Hf5TiC5N (P2/m)
functional: HSE06
density of electronic states g(E) within roughly 0.4 eV on either side of the Fermi level: 0.125 states/eV per atom

Ti4Si2CN (P-3m1)
functional: r²SCAN
lattice parameter a: 3.011 angstrom
c lattice constant: 12.79 angstrom

KFeO2 (I-42d), Pb substituting for Fe, 1 in 8
functional: r2SCAN+rVV10
net magnetic moment of the simulation cell (spin only): 4 Bohr magnetons
maximum spin magnetic moment on a single atom: 3.656 Bohr magnetons

PbFCl-type CaHCl (P4/nmm), point defect Vac_H^0, pure-element reservoirs, 48-atom supercell
functional: vdW-DF2
remark: doubtful: it includes the strain energy of another functional's geometry
E_f: 1.59 eV

BiSr4Cs2SbO10 (C2/m)
functional: WC
average volume per atom: 17.1 Å^3/atom

PtPdLa3Ge2 (C2/c)
functional: PBEsol
density of electronic states g(E) within roughly 0.4 eV on either side of the Fermi level: 0.869 states/eV per atom
ΔH_mix relative to La3Pd2Ge2 (Immm) and La3Pt2Ge2 (Immm): 0.453 meV per atom

Al2MgSe4 (I-4), point defect Vac_Se^0, pure-element reservoirs, 56-atom supercell
functional: SevenNet-l3i5 (machine-learned potential)
E_f: 3.61 eV

ZnIr2Hf (Fm-3m), (110) surface plane, 11.0 Å thick film
functional: HSE06
remark: doubtful
density of electronic states g(E) within roughly 0.2 eV on either side of the Fermi level: 0.419 states/eV per atom

ScYO2 (R-3m), vanadium-for-scandium substitution, 1/7 substitution
functional: r²SCAN
calculated gap between the highest occupied and lowest unoccupied levels: 0.000 eV

Ca2In2Bi3 (C2/m), (001) surface, 10.5 Å film
functional: HSE03
density of electronic states g(E) within roughly 0.2 eV on either side of the Fermi level: 0.364 states/eV per atom

Te3Se4 (C2/m), neutral Se vacancy (3-fold site), 35-atom cell, Te-rich
functional: HSE06+D3(BJ)
remark: doubtful: it includes the strain energy of another functional's geometry
E_f: 1.00 eV

AgScTe2O8 (Cmmm)
functional: PBEsol
average volume per atom: 12.6 Å^3/atom

NiPd2Te4 (C2/m), point defect Mn_Pd, 1/8 substitution
functional: PBEsol
substitution energy: 0.69 eV

SnGaPd2Sr (P4/nmm)
functional: LDA
remark: doubtful: it includes the strain energy of another functional's geometry
enthalpy of formation: -0.73 eV atom⁻¹

CrMo2VN4 (P-6m2), (11-20) surface plane, 6.9 Å thick film
functional: r²SCAN
calculated electronic band gap: 0.00 eV

Co8Si (I4/mmm), (110) surface, 5.2 Å film
functional: PBEsol
density of electronic states g(E) within roughly 0.2 eV on either side of the Fermi level: 1.498 states/eV per atom
spin polarization near E_F: -75.99 %
maximum spin magnetic moment on a single atom: 1.721 Bohr magnetons